1. zinc-blende GaAs (F-43m), N on As's site next to a vacancy of As, charge 0, spin 1/2, about C1 symmetry, nucleus: As with 4 Ga at 2.43 to 2.56 Å, 2.56 Å from the atom with the most spin: PBEsol on HSE06 geometries (remark: this charge is never the stable one) quadrupole coupling constant e²qQ/h of ⁷⁵As 26.7 MHz, site spin magnetisation (Voronoi-cell integration) 0.065 electrons